ordered Sn0.2Si0.8C in I-4m2, tetragonal, strained +1.8% in shear between [100] and [001] / MACE-MPA-0 (machine-learned potential) / energy difference ΔE with respect to the unstrained lattice: 1.843 meV/atom / tangential stress: 2.846 GPa
AgLuS2 in I41/amd, tetragonal, -1.6% biaxial strain parallel to (100) / PBEsol / softest optical mode frequency at q = 0 (negative if unstable): -43.10 cm^-1